Formula  Space group  Functional  Reuss-averaged bulk modulus at 300 K from r2SCAN with a Hubbard U correction [GPa]
double perovskite Ba2NiMoO6  -  r²SCAN+U, Reuss's bound at 300 K  136.0
Cr1 O6 Sc1 Te1  P-31c  r²SCAN+U, Reuss's bound at 300 K  167.1